DFT results

## HfZn3 (Pm-3m, #221)
r2SCAN results
G: 40 GPa
E-modulus: 108 GPa

## germanium(IV) oxide (GeO2) (I4/m, #87)
r2SCAN results
G: 90 GPa
E-modulus: 232 GPa
experimental value: GeO2 (amorphous): Young's modulus = 43.1 GPa; GeO2 (tetragonal, P42/mnm): shear modulus = 150 GPa

## MnCo (P4mm)
r2SCAN results
G: 88 GPa
E-modulus: 217 GPa

## rock-salt lanthanum mononitride
r2SCAN results
G: 72 GPa
E-modulus: 183 GPa

## AsSnSr (P4/nmm, #129)
PBEsol results
G: 23 GPa
E-modulus: 58 GPa

## Cu2CdSiS4 (I-42m)
r2SCAN+rVV10 results
G: 31 GPa
E-modulus: 82 GPa

## B3BeLaRe (Pbam, #55)
r2SCAN results
G: 152 GPa
E-modulus: 356 GPa

## Cs2F2O11Sr3Ti4 (Fmm2, #42)
r2SCAN+rVV10 results
G: 47 GPa
E-modulus: 118 GPa